DFT results

According to GGA-PBEsol, rhombohedral Ag$_{5}$Ge (space group R32) has a V/N of 17 Å³/atom.